r²SCAN + T-matrix and Boltzmann transport predicts that S_N in β-Si₃N₄ (N 2c site on the threefold axis, -1 charge state, free-carrier scattering neglected, defect concentration 1 × 10²⁰ cm⁻³, directionally averaged) (remark: this method missed its lab check on dopants that give free carriers; this method makes the pure crystal's conductivity far too high) has a lattice thermal conductivity at 300 K (with only the defect's mass change) of 168 W/(m K).

PBEsol (partly with r²SCAN force constants) + T-matrix and Boltzmann transport gives Ti on Ga's site in ZnInGaO4 (R3m) (ordered model, charge +1, no free-carrier scattering, 1e20 defects/cm³) (remark: the same calculation in r2SCAN missed its lab check on dopants that give free carriers; the defect's scattering is probably a little low; the real, disordered material conducts heat much less well) a lattice thermal conductivity at 300 K (along c) of 16.4 W/(m K).

HSE06 (partly with r²SCAN force constants) + T-matrix and Boltzmann transport predicts that La_Si in 4H-SiC (P6₃mc) (4H polytype, quasi-cubic Si site, q = 0, spin moment 1 μB, defect density 1e20 cm⁻³, isotropic average) (remark: the same calculation in r2SCAN missed its lab check; leaves out scattering by the defect's spin or reorientation; from a small supercell, whose images affect the defect strongly; the force constants are rough) has a lattice thermal conductivity at 300 K (free paths limited by boundaries to 20 nm) of 25.1 W/(m K), a lattice thermal conductivity at 300 K (free paths limited by boundaries to 100 nm) of 52.3 W/(m K) and a lattice thermal conductivity at 300 K (free paths limited by boundaries to 1000 nm) of 78.5 W/(m K).

PBEsol (partly with r²SCAN force constants) + T-matrix and Boltzmann transport predicts that Hf_Ga in GaSb (q = +1, without phonon-carrier scattering) (remark: the same calculation in r2SCAN missed its lab check on dopants that give free carriers; the defect's scattering is probably a little low; the host's gap nearly or wholly closes in this functional) has a lattice thermal conductivity at 300 K (1e17 defects/cm³) of 29.7 W/(m K), a lattice thermal conductivity at 300 K (1e18 defects/cm³) of 27.8 W/(m K), a lattice thermal conductivity at 300 K (1e19 defects/cm³) of 20.9 W/(m K), a lattice thermal conductivity at 300 K (1e20 defects/cm³) of 11.5 W/(m K) and a lattice thermal conductivity at 300 K (1e21 defects/cm³) of 4.52 W/(m K).